According to DFT-PBEsol, a neutral O vacancy (next to 2 In and 1 Sb) in MoIn2SbO8 in Cmmm (24-atom cell, from the pure elements) (remark: not the ground state) has a defect formation enthalpy ΔHf of 2.9 eV.